Computed values

Task: estimate the GGA-PBEsol result for an In dopant on a Ge site in Ge1 La2 Mo1 O8 (I$\bar{4}$) (1/5 substitution).
Answer: total magnetic moment per cell 1 μ_B and maximum spin magnetic moment on a single atom 0.105 μ_B

Task: estimate the GGA-PBEsol result for Ni substituting for Cu in CsCu3O2 (P-3m1) (1 in 18).
Answer: total magnetic moment per cell 1 μ_B and maximum spin magnetic moment on a single atom 0.596 μ_B

Q: What does r²SCAN give for Mn substituting for Li in KLi2As (Pmmn) (1 in 32) (remark: doubtful: the moment doesn't fit the electron count, so bands are partly filled on this k-mesh)?
A: The total magnetic moment per cell is 4.248 μ_B and the maximum spin magnetic moment on a single atom is 4.007 μ_B.

Q: What does WC give for a Fe dopant on a Ta site in Ta$_2$O$_5$ (ditantalum pentoxide) (Cmmm) (1/8 substitution)?
A: The total magnetic moment per cell is 3 μ_B and the maximum spin magnetic moment on a single atom is 2.036 μ_B.

Task: estimate the r²SCAN+rVV10 result for neutral interstitial Li in C4 Cu1 K3 N4 (R3c) (24-atom supercell).
Answer: total magnetic moment per cell 1 μ_B and maximum spin magnetic moment on a single atom 0.048 μ_B

Q: What does r²SCAN+rVV10 give for a neutral Sc vacancy in Sc2MnS4 (Fd-3m) (28-atom cell) (remark: not the ground state)?
A: The total magnetic moment per cell is 17 μ_B and the maximum spin magnetic moment on a single atom is 4.234 μ_B.

Q: What does r²SCAN+rVV10 give for an In dopant on a Ti site in Ruddlesden–Popper Sr$_3$Ti$_2$O$_7$ (1/8 substitution)?
A: The total magnetic moment per cell is 1 μ_B and the maximum spin magnetic moment on a single atom is 0.113 μ_B.

Task: estimate the r²SCAN result for a Co dopant on a Mn site in Mn1 Rb2 Se2 (Ibam) (1/6 substitution) (remark: not the ground state).
Answer: total magnetic moment per cell 28 μ_B and maximum spin magnetic moment on a single atom 4.441 μ_B

Task: estimate the r²SCAN+D3(BJ)-ATM result for a Ca dopant on a Na site (site 1 of 2) in Na$_3$TaS$_4$ (sodium tetrathiotantalate) (I$\bar{4}$2m) (1/15 substitution).
Answer: total magnetic moment per cell 1 μ_B and maximum spin magnetic moment on a single atom 0.126 μ_B

Task: estimate the GGA-PBEsol result for a Zn dopant on a Li site in F1 Li1 O4 Si1 Sr2 (P2$_1$/m) (1/4 substitution).
Answer: total magnetic moment per cell 1 μ_B and maximum spin magnetic moment on a single atom 0.143 μ_B

Task: estimate the mTASK result for a Bi dopant on a Pt site in MgAgAs-type TiPtGe (doped with 25% bismuth) (remark: doubtful: the moment doesn't fit the electron count, so bands are partly filled on this k-mesh).
Answer: total magnetic moment per cell 4.781 μ_B and maximum spin magnetic moment on a single atom 1.060 μ_B

Task: estimate the GGA-PBEsol result for a Hf dopant on an Al site in Al1 O4 W1 (C2/m) (1/6 substitution) (remark: doubtful: the moment doesn't fit the electron count, so bands are partly filled on this k-mesh).
Answer: total magnetic moment per cell 1.79 μ_B and maximum spin magnetic moment on a single atom 0.454 μ_B

Q: What does r²SCAN give for Cd substituting for Ga (site 1 of 4) in Ga4AlP3As2 (R3m) (1 in 16) (remark: doubtful: the moment doesn't fit the electron count, so bands are partly filled on this k-mesh)?
A: The total magnetic moment per cell is 0.556 μ_B and the maximum spin magnetic moment on a single atom is 0.094 μ_B.

Q: What does GGA-PBEsol give for a P dopant on a S site (site 2 of 6) in Cd3 S6 Te2 Zn5 (P3m1) (1/18 substitution) (remark: doubtful)?
A: The total magnetic moment per cell is 0.190 μ_B and the maximum spin magnetic moment on a single atom is 0.038 μ_B.

Q: What does MGGAC give for a Fe dopant on a Nb site in cubic double perovskite strontium aluminum niobate (1/4 substitution)?
A: The total magnetic moment per cell is 2.996 μ_B and the maximum spin magnetic moment on a single atom is 2.587 μ_B.

Q: What does HLE17 give for a Eu dopant on a La site in rhombohedral perovskite lanthanum aluminium oxide (1/8 substitution)?
A: The total magnetic moment per cell is 6 μ_B and the maximum spin magnetic moment on a single atom is 6.242 μ_B.

Q: What does r²SCAN give for a neutral vacancy on the Be sublattice in BeO (beryllium monoxide) (Pm$\bar{3}$n) (48-atom supercell)?
A: The total magnetic moment per cell is 2 μ_B and the maximum spin magnetic moment on a single atom is 0.360 μ_B.

Task: estimate the rVV10 result for a Hf dopant on a Ta site in O11 Ta2 W2 (R$\bar{3}$m) (1/4 substitution).
Answer: total magnetic moment per cell 1 μ_B and maximum spin magnetic moment on a single atom 0.226 μ_B

Q: What does GGA-PBEsol give for Co substituting for Sn in 1T-SnSe2 (P-3m1) (1 in 9) (remark: doubtful)?
A: The total magnetic moment per cell is 0.000 μ_B and the maximum spin magnetic moment on a single atom is 0.000 μ_B.

Q: What does r²SCAN+rVV10 give for a Fe dopant on a Sc site (site 2 of 2) in O6 Pb1 Sc2 Zr1 (R3) (1/8 substitution)?
A: The total magnetic moment per cell is 5 μ_B and the maximum spin magnetic moment on a single atom is 4.038 μ_B.

Q: What does GGA-PBEsol give for a Mg dopant on an In site (site 2 of 2) in Al3 As4 In2 P1 (R3m) (1/8 substitution) (remark: doubtful: the moment doesn't fit the electron count, so bands are partly filled on this k-mesh)?
A: The total magnetic moment per cell is 0.548 μ_B and the maximum spin magnetic moment on a single atom is 0.053 μ_B.

Q: What does r²SCAN+rVV10 give for a neutral vacancy on the Bi sublattice (site 1 of 2) in Bi2 Ca1 O6 Zr1 (R3) (30-atom supercell)?
A: The total magnetic moment per cell is 1 μ_B and the maximum spin magnetic moment on a single atom is 0.295 μ_B.

Task: estimate the HSE result for a neutral vacancy on the Mg sublattice (site 2 of 3) in Cd3 Mg3 O8 Zn2 (Amm2) (32-atom supercell).
Answer: total magnetic moment per cell 2 μ_B

Q: What does r²SCAN+rVV10 give for a Cr dopant on a Zn site in zinc metagermanate ilmenite (1/8 substitution) (remark: doubtful: the k-mesh, or the interpolation on it, may be too coarse)?
A: The total magnetic moment per cell is 3.925 μ_B.